formula & symmetry & measured & method & result \\
\hline
YTaO4 & I41/amd & YTaO4 (phase not stated): density = 7.5 g/cm³ (Nb-activated phosphor) & r²SCAN & mass density 6.32 g/cm³; energy relative to competing phases 143 meV per atom; E_coh 7.33 eV per atom \\
Ba3Ca3InBi2 & P-62m & - & r²SCAN & maximum magnetic moment on an individual atom 0.07 μB; J_s 0.03 T; abs((N_↑ − N_↓)/(N_↑ + N_↓)) at E_F 93 %; energy gain of the FM state over the most stable alternative spin configuration 18 meV per magnetic atom \\
La2S3 & Pnma & density = 5 g/cm³ (orthorhombic); La2S3 (phase not stated): cohesive energy = 6.04 eV per atom (heats of formation) & r²SCAN & mass density 4.91 g/cm³; energy relative to competing phases -63 meV per atom; E_coh 5.86 eV per atom \\
TiN & P6_3/mmc & TiN (NaCl type, Fm-3m): cohesive energy = 6.6 eV per atom; TiN (face-centred cubic, Fm-3m): density = 5.4 g/cm³ (298 K) & GGA-PBE & mass density 5.18 g/cm³; energy relative to competing phases 232 meV per atom; E_coh 6.76 eV per atom; electronic density of states at the Fermi level N(E_F) 0.44 per eV per atom \\
CaEuSc2O5 & Cmcm & - & r²SCAN & magnetic moment 0.0 μ_B/atom \\
Y2Hf3Os3Ir2 & P4mm & - & GGA-PBE & mass density 15.00 g/cm³; E_coh 7.40 eV per atom; electronic density of states at the Fermi level N(E_F) 0.38 per eV per atom \\
CePt5Sb & R-3m & - & r²SCAN & magnetic moment 0.0 μ_B/atom \\
NaTiRuO4 & P-1 & - & a learned potential, on a structure that the potential relaxed and DFT didn't & equilibrium volume V_0 from ML force field relaxation only (no DFT relaxation) 12.00 Å^3/atom; MLFF formation energy E_form of the MLFF-optimised structure without DFT re-optimisation -2.143 eV per atom; ML-potential decomposition energy (negative if stable, structure relaxed by the potential and not by DFT) 61 meV per atom \\